With ωB97M-V//r2SCAN+rVV10, we obtain for HNEt2 adsorbed on hydroxylated monoclinic HfO2(-111), with 2.3 terminal OH and 2.3 bridging OH per nm² (adsorbed without dissociation, 0.76/nm²) (remark: not checked against measurements) an electronic adsorption energy ΔE_ads, exothermic negative of -1.59 eV.
Calculations on Mg on Ge's site in rutile GeO2 (P42/mnm) (with the pure elements as reservoirs) with r2SCAN with HSE06 band edges (remark: not checked against measurements) yield a defect formation energy at mid-gap of 0.25 eV and a ground-state defect charge for E_F − E_V = E_g/2 of -2 e.
With RPBE on rescaled r2SCAN geometries, we obtain for a free-standing wire, 0.65 nm across and running along [100], of iridium (Fm3̄m, cubic) (9 atoms in one repeat length) (remark: this method missed its lab check on elements' work functions) an electron work function of 4.59 eV.
With r2SCAN ΔSCF on r2SCAN+rVV10 geometries, we obtain for a surface O atom (bonded to 2 Al, and to Zr of the adsorbate; level with the adsorbate-free surface's top heavy atom; one of 2 alike) beside the adsorbed product of the step O-H* + O-ZrCl3* → (O)2ZrCl2* + HCl (earlier: ZrCl4 binds at O-H and loses Cl as HCl) on α-Al₂O₃ (0001) (hydroxylated, bridging OH: 15.3 nm⁻²) (surface coverage 0.73 nm⁻²) (remark: its lab check passed, but had no case like this; the product may have lower forms) an O 1s core-electron binding energy (CEBE) from the adsorbate-free substrate's vacuum level on a scale anchored to one measured line of 534.16 eV, an O 1s BE shift from the substrate signal of -0.08 eV, an O 1s XPS shift due to initial-state effects, measured from the substrate's own peak of 0.13 eV and a relaxation contribution to the O 1s chemical shift with respect to the substrate peak of -0.21 eV.
With HSE06 (partly with r2SCAN force constants) + T-matrix and Boltzmann transport, we obtain for the Al vacancy in zinc blende aluminum arsenide ([defect] = 1×10²⁰ cm⁻³, q = -3, ignoring scattering from mobile carriers) (remark: the same calculation in r2SCAN missed its lab check on dopants that give free carriers; the defect's scattering is probably a little low; the change in the bonds probably reaches beyond the atoms calculated; a lower structure may have been missed; this charge state may not be the stable one) a thermal conductivity (lattice part, 200 K) of 38.2 W/(m K), a thermal conductivity (lattice part, 400 K) of 23.5 W/(m K) and a thermal conductivity (lattice part, 600 K) of 17.7 W/(m K).
Calculations on the Hᵢ-Oᵢ associate in IGZO (P2/m, monoclinic) (Ga and Zn ordered in rows, charge +1, C1 symmetry, local vibrational mode: the 2nd highest of 4, a bend or wag of H across its bond to O) with RPBE at r2SCAN's lattice yield a harmonic vibrational frequency of 1050 cm-1.
Calculations on (cyclopentadienyl)tris(dimethylamido)hafnium adsorbed on a full inhibitor layer of benzotriazole (bound by benzotriazole + NH2* → C6H4N3* + NH3; 3.4 per nm²) on a-Si₃N₄ surface bearing 4.3 NH₂ groups and 4.3 NH groups per nm² (1.16 nm² supercell) with r2SCAN+rVV10 (remark: one patch of a glass that a learned potential made; the slab has a lower form) yield a min. d(H···H) between adsorbate and inhibitor of 2.21 Å, a precursor Hf height relative to the top of the undisturbed layer (highest heavy atom) of 2.4 Å and a Bader charge of the adsorbate of 0.00 e.
Calculations on the gas-phase dissociative electron attachment e⁻ + Sn(OEt) → Sn + OEt⁻ with r2SCAN-D4//ωB97X-D3(BJ) (remark: not checked against measurements; an atom's spin-orbit lowering may be too small) yield a 0 K thermochemical threshold energy of 1.54 eV.
Calculations on La–Gd co-doped polar o-phase Hf₀.₅Zr₀.₅O₂ (Pca2_1) with La on 3.12% and Gd on 3.12% of cation sites, compensated by vacancies on 1.56% of O sites (σ = 0, single SQS configuration, Hf₁₅Zr₁₅LaGdO₆₃) with r2SCAN+rVV10 (remark: not checked against measurements) yield a lattice parameter a of 5.272 Å, a unit-cell dimension along the b axis of 5.058 Å and a cell parameter c of 5.098 Å.
Calculations on Pt₂MgCa₂ (Immm, orthorhombic) (crystal structure from r²SCAN, cell edges a, b, c in order of increasing length) with r2SCAN + Boltzmann transport with a constant relaxation time (remark: this method missed its lab check on Hall coefficients for a constant mean free path; a component's sign depends on the scattering that is assumed) yield an ordinary low-field Hall coefficient R_H for B ∥ a at 295 K (negative for electrons) of -0.225 ×10⁻¹⁰ m³/C, an ordinary Hall coefficient R_0 at 295 K in a weak field parallel to b (negative for electron-like carriers) of -1.29 ×10⁻¹⁰ m³/C, an ordinary Hall coefficient R_0 in the low-field limit (T = 295 K, H ∥ c, negative for electrons) of 0.113 ×10⁻¹⁰ m³/C and a directionally averaged low-field Hall coefficient R_0 at T = 295 K of -0.467 ×10⁻¹⁰ m³/C.
With DLPNO-CCSD(T)/CBS//B3LYP-D4 plus ωB97M-V/SMD solvation, we obtain for the aqueous wet-etch step in which water, with help from NH₃, breaks the Si-C bond of the low-k OSG model SiF₃-CH₃ (associative pathway, 3 additional explicit waters, etchant concentration 1 mol/L) (remark: this method missed its lab check; the change with temperature is unreliable) a decadic logarithm of the Eyring–Polanyi rate per bond in s⁻¹ at 80 °C with etchant at 1 mol dm⁻³ of -10.6.
Calculations on interstitial Ta in In4AsP3 (P-43m) (an ordered alloy) with G₀W₀@r2SCAN + r2SCAN+rVV10 relaxation energies (remark: a lower state may be missing; spin-orbit coupling matters here, and is left out; less sure for a partly filled d or f shell; a charge may not be stable; an unsure finite-size correction; not converged with the cell's size; not checked against measurements) yield an ε(5+/4+) − E_v of 0.30 eV.
Calculations on Ti(CH3CH(CH3)O) adsorbed on N/Ti-terminated TiN(100) with rev-vdW-DF2 (remark: this method missed its lab check) yield a formation energy w.r.t. Ti(s) + CH₄(g) + H₂O(g) + H₂(g) of 1.77 eV.
Calculations on the gas-phase reaction SbH2(nPr) → SbH2 + nPr with ωB97M-V//PBE0-D3(BJ) yield a bond dissociation enthalpy at 298 K of 225.7 kJ/mol, a Δ_rG (298 K, 1 bar) of 173 kJ/mol, a Δ_rG (500 K, 1 bar) of 137 kJ/mol and a Δ_rG (700 K, 1 bar) of 101 kJ/mol.
Calculations on the gas-phase reaction TeH(OSiMe3) → Te + SiMe3(OH) with PBE0-D3(BJ) yield a magnitude of the imaginary frequency at the transition state of 1533 cm-1, an interatomic distance between tellurium and hydrogen in the transition state, for the bond that breaks of 1.755 Å, an interatomic distance between tellurium and oxygen in the transition state, for the bond that breaks of 2.135 Å and a transition-state O-H bond length (bond being formed) of 1.385 Å.
Calculations on the Al_Si-Oᵢ associate in 4H-silicon carbide (4H polytype, charge 0, spin 1/2, on the quasi-cubic site of Si, about Cs symmetry, nucleus: O with 1 C at 1.37 Å, 1 Si at 1.67 Å and 1 Al at 1.86 Å, part of the defect, 1.37 Å from the atom with the most spin) with HSE06 hybrid DFT yield a principal component of A(¹⁷O) with the smallest absolute value of -2.22 MHz, a ¹⁷O A-tensor eigenvalue of intermediate magnitude of -3.74 MHz, a largest-magnitude principal value of the ¹⁷O hyperfine tensor of -47.2 MHz and a core-polarization contribution to the ¹⁷O isotropic hyperfine coupling constant of 10.1 MHz.